Compound, Case, Method, "q_Bader(Ta, reacting atom) at the TS [e]", "q_Bader(F, reacting atom) at the TS [e]"
(110) surface of tantalum carrying 3.3 F per nm² on the terrace, "etch step *TaO + *F → TaOF(g) (the Ta is an adatom, and takes F from the terrace), 1.23 nm² surface cell", r2SCAN+rVV10, 0.40, -0.82